{"compound": "Mn6SiB2", "space_group": "Immm", "method": "r²SCAN", "volumetric mass density [g/cc]": 6.66, "decomposition energy ΔEd (compound minus competing phases) [meV/atom]": 84, "cohesive energy [eV per atom]": 4.29, "total DOS at the Fermi energy [per eV per atom]": 0.43}
{"compound": "HfZn₂O₄", "space_group": "P4₃22", "method": "r²SCAN", "volumetric mass density [g/cc]": 7.56, "decomposition energy ΔEd (compound minus competing phases) [meV/atom]": 77, "cohesive energy [eV per atom]": 5.44}
{"compound": "L12 Fe3Pt", "space_group": "Pm-3m", "method": "r²SCAN", "volumetric mass density [g/cc]": 11.46, "decomposition energy ΔEd (compound minus competing phases) [meV/atom]": 52, "cohesive energy [eV per atom]": 5.07, "total DOS at the Fermi energy [per eV per atom]": 0.93}
{"compound": "Al₄Fe₃", "space_group": "I4/mmm", "method": "r²SCAN", "volumetric mass density [g/cc]": 5.14, "decomposition energy ΔEd (compound minus competing phases) [meV/atom]": 55, "cohesive energy [eV per atom]": 4.25, "total DOS at the Fermi energy [per eV per atom]": 0.38}
{"compound": "CeCu2Si2", "space_group": "I4/mmm", "method": "r²SCAN", "volumetric mass density [g/cc]": 6.55, "decomposition energy ΔEd (compound minus competing phases) [meV/atom]": -73, "cohesive energy [eV per atom]": 4.83, "total DOS at the Fermi energy [per eV per atom]": 0.42}
{"compound": "TiFe6Al6", "space_group": "Immm", "method": "r²SCAN", "volumetric mass density [g/cc]": 5.19, "decomposition energy ΔEd (compound minus competing phases) [meV/atom]": -1, "cohesive energy [eV per atom]": 4.47, "total DOS at the Fermi energy [per eV per atom]": 0.36}
{"compound": "NbSbTe", "space_group": "C2/m", "method": "r2SCAN+rVV10", "volumetric mass density [g/cc]": 7.94, "decomposition energy ΔEd (compound minus competing phases) [meV/atom]": 130, "cohesive energy [eV per atom]": 4.35, "total DOS at the Fermi energy [per eV per atom]": 0.68}
{"compound": "RhMo₅Nb₆", "space_group": "Immm", "method": "r²SCAN", "volumetric mass density [g/cc]": 9.54, "decomposition energy ΔEd (compound minus competing phases) [meV/atom]": -11, "cohesive energy [eV per atom]": 6.22, "total DOS at the Fermi energy [per eV per atom]": 0.55}
{"compound": "KGe₂N₃", "space_group": "Cmc2₁", "method": "r²SCAN", "volumetric mass density [g/cc]": 4.80, "decomposition energy ΔEd (compound minus competing phases) [meV/atom]": -69, "cohesive energy [eV per atom]": 4.09}
{"compound": "Bi₂Ge₂S₅", "space_group": "P3̄m1", "method": "r2SCAN+D4", "volumetric mass density [g/cc]": 5.65, "decomposition energy ΔEd (compound minus competing phases) [meV/atom]": 90}
{"compound": "HgNiDy₄", "space_group": "F4̄3m", "method": "r²SCAN", "volumetric mass density [g/cc]": 10.17, "decomposition energy ΔEd (compound minus competing phases) [meV/atom]": 3, "total DOS at the Fermi energy [per eV per atom]": 0.72}
{"compound": "Bi2NiMnO6", "space_group": "P21/c", "method": "r²SCAN", "volumetric mass density [g/cc]": 9.06, "decomposition energy ΔEd (compound minus competing phases) [meV/atom]": 27, "cohesive energy [eV per atom]": 4.44}